Crystal; Space group; System; Theory; Atomic volume [Å³ per atom]
ordered AlSb0.75As0.25; R-3m; at a pressure of 3 GPa; HSE06 hybrid DFT; 21